Computed values

MoO2(C4H4O5)(OH)(H2O)⁻ (aq), distorted octahedral, singlet, ligand bound by 1 alcohol O and 1 carboxyl O, protonated at carboxyl O; ligand, in any protonation state: L-malate by ωB97M-V/SMD//B3LYP-D4 with no outer waters => partial charge on Mo from IAO population analysis 1.86 e, intrinsic atomic orbital charge on the L-malate ligand -1.15 e, average net charge per oxo ligand from IAO population analysis -0.66 e, hydroxo ligand charge q(OH) from IAO population analysis -0.44 e, IAO charge on the water ligand 0.05 e, charge of the most positive hydrogen atom in the intrinsic atomic orbital basis 0.432 e